Compound & Symmetry & System & Method & Remark & Result \\
\hline
Ca$_{2}$NH (calcium nitride hydride) & P-3m1 & - & vdW-DF2 & - & lowest zone-center optical phonon frequency (negative if imaginary) -150.7 cm-1 \\
MgRuPd$_{2}$ & P4/mmm & - & PET-OMat-S (machine-learned potential) & - & arithmetic mean of the Voigt and Reuss shear moduli 47.73 GPa; Young's modulus (Voigt–Reuss–Hill average) 128.8 GPa; elastic stiffness constant C$_{11}$ 175.5 GPa; elastic stiffness constant C$_{12}$ 123.7 GPa; elastic stiffness constant C$_{13}$ 125.9 GPa; elastic stiffness constant C$_{33}$ 178.9 GPa \\
Au$_{3}$InSnBi & R3 & - & DFT (LDA) & doubtful: it includes the strain energy of another functional's geometry & ΔH$_{f}$ -0.07 eV/atom \\
Rh$_{2}$PtNiAl$_{4}$ & R-3m & - & MACE-MPA-0 (machine-learned potential) & - & volume per atom 13.5 Å³ per atom \\
TaNb$_{2}$W$_{2}$Mo & Amm2 & - & DFT (LDA) & - & volume per atom 16.2 Å³ per atom \\
MgIn$_{3}$ & I4/mmm & - & PET-OMAD-S (machine-learned potential) & - & ΔH$_{f}$ -0.06 eV/atom \\
CaAu$_{2}$GaGe & I4mm & keeping the CaRh$_{2}$GaGe lattice & r2SCAN+D3(BJ) & - & density of states within about 0.2 eV of the Fermi energy 0.377 states/eV per atom \\
ordered CdSe$_{0.6}$Te$_{0.4}$ & R3m & -0.75% axial strain in the [0001] direction & bond-order (force field) & - & E(ε) − E(0) 0.305 meV atom⁻¹; uniaxial stress (tension positive) -0.433 GPa \\
Cr$_{2}$Ta$_{2}$C$_{3}$ & C2/m & (010) in-plane biaxial strain of +1% & PBEsol+DMFT & - & calculated energy gap 0.00 eV \\
Nb$_{2}$Pd & I4/mcm & keeping the Nb$_{2}$Ni lattice & PET-OMat-S (machine-learned potential) & without LO-TO splitting & highest Γ-point phonon frequency 403 cm-1 \\
InAl$_{2}$BSb$_{4}$ & P3m1 & - & DFT-PBEsol & - & ΔH$_{f}$ 0.20 eV/atom \\
HfTi$_{2}$Mg & P4/mmm & - & PET-MAD-S 1.6 (machine-learned potential) & - & elastic stiffness constant C$_{44}$ 54.59 GPa; Hill-averaged Poisson ratio 0.349; longitudinal sound speed in the polycrystalline material 4.391 km s⁻¹; v$_{t}$ (polycrystal) 2.117 km s⁻¹; Debye temperature from elastic wave velocities 263.3 K \\
BaAg$_{2}$Ga$_{2}$ & I4/mmm & - & DFT-HSE06 & - & ΔH$_{f}$ -0.31 eV/atom \\
2H-AuAlO2 & P63/mmc & - & MACE-MPA-0 (machine-learned potential) & - & lowest zone-center optical phonon frequency (negative if imaginary) 57.95 cm-1 \\
Y$_{3}$LuCo$_{4}$C$_{4}$ & I-42m & - & DFT-r2SCAN & - & crystallographic density D$_{x}$ 6.726 g/cm3; ⟨d$_{NN}$⟩ 2.034 angstrom; a 5.118 angstrom; unit cell dimension c 13.67 angstrom; mean separation ⟨d⟩ between yttrium and its 4 closest neighbors 2.502 angstrom; mean separation ⟨d⟩ between lutetium and its 4 closest neighbors 2.452 angstrom \\
ordered Nb$_{0.5}$Ta$_{0.5}$Al$_{3}$ & P4/mmm & - & PBEsol+SOC & doubtful: the average over energy may be far from the value at the Fermi level itself, and can even change the other way & density of states within about 0.2 eV of the Fermi energy 0.143 states/eV per atom \\